DFT results

* gaseous RhMeF2⁻, anion of: difluoro(methyl)rhodium: ωB97M-V//ωB97X-D3(BJ) spin multiplicity of the ground state 2
* gaseous WCp2, name: bis(cyclopentadienyl)tungsten: ωB97M-V//ωB97X-D3(BJ) spin multiplicity of the ground state 3
* gaseous Sn(NH2)3⁺, cation of: triamidotin: ωB97M-V//ωB97X-D3(BJ) (remark: a structure keeps a stray imaginary mode) spin multiplicity of the ground state 1
* gaseous PtBr3⁺, cation of: platinum tribromide: ωB97M-V//ωB97X-D3(BJ) spin multiplicity of the ground state 1
* gaseous TiBr3: ωB97M-V//ωB97X-D3(BJ) ground-state spin multiplicity 2
* gaseous Hf(NMe2)3⁺, cation of: tris(dimethylamido)hafnium: ωB97M-V//ωB97X-D3(BJ) spin multiplicity of the ground state 1
* gaseous PtOBr⁺, cation of: bromooxoplatinum: ωB97M-V//ωB97X-D3(BJ) spin multiplicity of the ground state 3
* gaseous Mo(SiClF2)Cl3: ωB97M-V//ωB97X-D3(BJ) ground-state spin multiplicity 3
* gaseous W(CO)2(PH3), name: dicarbonyl(phosphine)tungsten: ωB97M-V//ωB97X-D3(BJ) spin multiplicity of the ground state 1
* gaseous NiOBr⁻, anion of: bromooxonickel: ωB97M-V//ωB97X-D3(BJ) spin multiplicity of the ground state 3
* gaseous ReBr2⁺, cation of: rhenium dibromide: ωB97M-V//ωB97X-D3(BJ) spin multiplicity of the ground state 5
* gaseous Mn(Me-amd)2, Me-amd: N,N'-dimethylacetamidinato: ωB97M-V//PBE0-D3(BJ) ground-state spin multiplicity 6
* gaseous FeF2(CO)4⁻, rearranged, anion of: tetracarbonyldifluoroiron: ωB97M-V//ωB97X-D3(BJ) spin multiplicity of the ground state 2
* gaseous Cu(dmap), dmap: 1-dimethylamino-2-propoxo: ωB97M-V//PBE0-D3(BJ) ground-state spin multiplicity 1
* gaseous Ir(cyclo[C(CHCH3)CHCHCHCH])(chd), chd: 1,3-cyclohexadiene: ωB97M-V//ωB97X-D3(BJ) ground-state spin multiplicity 2
* gaseous Al(OH2)⁻, rearranged, anion of: aquaaluminium: ωB97M-V//ωB97X-D3(BJ) spin multiplicity of the ground state 1
* gaseous TiCl2Br⁻, anion of: bromodichlorotitanium: ωB97M-V//ωB97X-D3(BJ) spin multiplicity of the ground state 3
* gaseous W(CO)3(PH3), name: tricarbonyl(phosphine)tungsten: ωB97M-V//ωB97X-D3(BJ) spin multiplicity of the ground state 1
* gaseous Mo(O)Et⁺, rearranged, cation of: ethyloxomolybdenum: ωB97M-V//ωB97X-D3(BJ) (remark: a ground state's spin is unsure) spin multiplicity of the ground state 1
* gaseous CH3: ωB97M-V//ωB97X-D3(BJ) ground-state spin multiplicity 2
* gaseous NbO⁺, cation of: niobium monoxide: ωB97M-V//ωB97X-D3(BJ) spin multiplicity of the ground state 3
* gaseous W(SiH3)Br4: ωB97M-V//ωB97X-D3(BJ) ground-state spin multiplicity 2
* gaseous Hf(NEt2)2⁻, anion of: bis(diethylamido)hafnium: ωB97M-V//ωB97X-D3(BJ) (remark: more diffuse functions might bind the anion more) spin multiplicity of the ground state 2
* gaseous SiClI2⁺, cation of: chlorodiiodosilyl radical: ωB97M-V//ωB97X-D3(BJ) spin multiplicity of the ground state 1